Relaxed structures from a DFT study of P on Ga's site in GaAs (F-43m)

They can include metastable forms, forms that only their symmetry keeps from distorting, and reference structures, such as a clean host or a free molecule. Many lattices were held, and may come from another functional. Learned potentials proposed many of the starting structures, and made any amorphous part.

A supercell with the defect (32 As, 31 Ga and 1 P atoms, charge +2), relaxed in r2SCAN:
64
Lattice="0 0 -11.3358 11.3362 0 0 0 -11.3362 0" pbc="T T T"
Ga 11.331 -11.332 -11.327
Ga 8.515 -8.515 -11.271
Ga 2.818 -2.817 -11.283
As 4.297 -7.051 -9.953
As 7.051 -4.298 -9.953
As 1.437 -9.904 -9.919
As 7.096 -9.947 -9.908
As 9.948 -7.096 -9.908
As 1.395 -4.246 -9.92
As 4.247 -1.395 -9.92
As 9.902 -1.437 -9.919
Ga 2.825 -11.328 -8.496
Ga 0.016 -8.516 -8.487
Ga 5.733 -8.515 -8.489
Ga 8.515 -5.734 -8.489
Ga 2.825 -5.606 -8.499
Ga 5.607 -2.825 -8.498
Ga 11.328 -2.825 -8.496
Ga 8.516 -0.015 -8.488
As 4.248 -9.902 -7.102
As 9.926 -9.926 -7.078
As 1.437 -7.085 -7.101
As 7.096 -7.097 -7.058
As 4.246 -4.246 -7.066
As 9.902 -4.249 -7.102
As 1.413 -1.414 -7.086
As 7.084 -1.437 -7.101
Ga 5.676 -11.332 -5.672
Ga 2.825 -8.507 -5.676
Ga 8.516 -8.516 -5.653
Ga 5.668 -5.668 -5.675
Ga 11.331 -5.677 -5.672
Ga 2.822 -2.823 -5.665
Ga 8.508 -2.825 -5.676
Ga 0.002 -0.002 -5.666
As 1.414 -9.918 -4.254
As 4.247 -7.084 -4.273
As 7.083 -4.246 -4.273
As 9.918 -1.414 -4.254
As 7.085 -9.904 -4.231
As 9.902 -7.085 -4.231
As 1.425 -4.246 -4.243
As 4.244 -1.424 -4.244
Ga 8.508 -11.328 -2.843
Ga 5.608 -8.506 -2.842
Ga 11.328 -8.507 -2.843
Ga 2.819 -5.722 -2.849
Ga 8.505 -5.606 -2.843
Ga 0.003 -2.823 -2.846
Ga 5.72 -2.818 -2.85
Ga 2.822 -0.003 -2.845
As 4.246 -9.938 -1.422
As 9.902 -9.902 -1.42
As 1.395 -7.084 -1.421
As 7.051 -7.051 -1.37
As 4.287 -4.287 -1.381
As 9.938 -4.246 -1.422
As 1.424 -1.424 -1.423
As 7.084 -1.395 -1.422
Ga 2.825 -8.506 -0.06
Ga 8.505 -2.825 -0.061
Ga 5.668 -11.33 0
P 5.664 -5.663 -0.004
Ga 11.33 -5.667 -0.001

A supercell with the defect (32 As, 31 Ga and 1 P atoms, charge +2), relaxed in PBEsol:
64
Lattice="0 0 -11.3358 11.3362 0 0 0 -11.3362 0" pbc="T T T"
Ga 11.331 -11.331 -11.327
Ga 8.514 -8.514 -11.271
Ga 2.819 -2.818 -11.285
As 4.297 -7.054 -9.95
As 7.053 -4.297 -9.951
As 1.437 -9.903 -9.919
As 7.097 -9.949 -9.907
As 9.949 -7.097 -9.907
As 1.395 -4.247 -9.921
As 4.246 -1.395 -9.921
As 9.903 -1.438 -9.919
Ga 2.826 -11.33 -8.497
Ga 0.016 -8.518 -8.486
Ga 5.733 -8.514 -8.49
Ga 8.513 -5.734 -8.491
Ga 2.828 -5.61 -8.501
Ga 5.609 -2.828 -8.501
Ga 11.33 -2.826 -8.497
Ga 8.517 -0.016 -8.487
As 4.246 -9.901 -7.102
As 9.926 -9.928 -7.077
As 1.437 -7.085 -7.102
As 7.096 -7.097 -7.055
As 4.246 -4.247 -7.066
As 9.9 -4.247 -7.104
As 1.413 -1.414 -7.087
As 7.084 -1.438 -7.101
Ga 5.676 -11.331 -5.673
Ga 2.826 -8.506 -5.673
Ga 8.517 -8.517 -5.652
Ga 5.668 -5.668 -5.674
Ga 11.331 -5.676 -5.673
Ga 2.823 -2.824 -5.667
Ga 8.507 -2.826 -5.674
Ga 0.003 -0.003 -5.665
As 1.413 -9.918 -4.254
As 4.247 -7.082 -4.272
As 7.083 -4.247 -4.273
As 9.917 -1.414 -4.255
As 7.085 -9.903 -4.231
As 9.902 -7.085 -4.23
As 1.423 -4.243 -4.245
As 4.242 -1.423 -4.246
Ga 8.507 -11.33 -2.842
Ga 5.61 -8.503 -2.839
Ga 11.33 -8.506 -2.842
Ga 2.82 -5.718 -2.848
Ga 8.503 -5.61 -2.839
Ga 0.001 -2.824 -2.845
Ga 5.718 -2.819 -2.849
Ga 2.824 -0.001 -2.845
As 4.246 -9.939 -1.422
As 9.901 -9.901 -1.422
As 1.395 -7.083 -1.421
As 7.054 -7.054 -1.371
As 4.284 -4.283 -1.384
As 9.938 -4.247 -1.421
As 1.422 -1.423 -1.426
As 7.083 -1.395 -1.422
Ga 2.829 -8.503 -0.058
Ga 8.503 -2.828 -0.059
Ga 5.668 -11.33 0
P 5.662 -5.661 -0.006
Ga 11.331 -5.668 0

A supercell with the defect (32 As, 31 Ga and 1 P atoms, charge +2), relaxed in RPBE:
64
Lattice="0 0 -11.3358 11.3362 0 0 0 -11.3362 0" pbc="T T T"
Ga 11.331 -11.331 -11.328
Ga 8.512 -8.512 -11.272
Ga 2.82 -2.82 -11.287
As 4.3 -7.05 -9.954
As 7.049 -4.3 -9.955
As 1.438 -9.902 -9.92
As 7.096 -9.949 -9.908
As 9.949 -7.097 -9.908
As 1.395 -4.247 -9.922
As 4.247 -1.395 -9.922
As 9.902 -1.439 -9.921
Ga 2.825 -11.329 -8.497
Ga 0.015 -8.518 -8.486
Ga 5.732 -8.512 -8.492
Ga 8.511 -5.733 -8.493
Ga 2.829 -5.61 -8.503
Ga 5.609 -2.83 -8.503
Ga 11.329 -2.826 -8.498
Ga 8.517 -0.017 -8.487
As 4.247 -9.9 -7.104
As 9.926 -9.928 -7.076
As 1.438 -7.083 -7.102
As 7.096 -7.096 -7.055
As 4.247 -4.248 -7.065
As 9.9 -4.248 -7.105
As 1.414 -1.414 -7.086
As 7.083 -1.439 -7.102
Ga 5.676 -11.331 -5.673
Ga 2.826 -8.506 -5.675
Ga 8.517 -8.517 -5.652
Ga 5.668 -5.668 -5.674
Ga 11.331 -5.675 -5.673
Ga 2.823 -2.824 -5.666
Ga 8.507 -2.826 -5.675
Ga 0.003 -0.003 -5.664
As 1.414 -9.917 -4.254
As 4.248 -7.083 -4.272
As 7.082 -4.247 -4.273
As 9.918 -1.415 -4.254
As 7.083 -9.902 -4.23
As 9.902 -7.083 -4.23
As 1.425 -4.246 -4.243
As 4.244 -1.424 -4.244
Ga 8.507 -11.329 -2.843
Ga 5.61 -8.502 -2.838
Ga 11.33 -8.506 -2.842
Ga 2.822 -5.718 -2.846
Ga 8.501 -5.61 -2.838
Ga 0.002 -2.825 -2.844
Ga 5.718 -2.819 -2.848
Ga 2.824 -0.001 -2.844
As 4.247 -9.939 -1.42
As 9.901 -9.9 -1.421
As 1.395 -7.082 -1.42
As 7.05 -7.05 -1.368
As 4.286 -4.285 -1.382
As 9.938 -4.248 -1.42
As 1.423 -1.424 -1.424
As 7.082 -1.394 -1.421
Ga 2.83 -8.501 -0.057
Ga 8.501 -2.829 -0.059
Ga 5.668 -11.33 0
P 5.662 -5.661 -0.007
Ga 11.33 -5.668 0.001
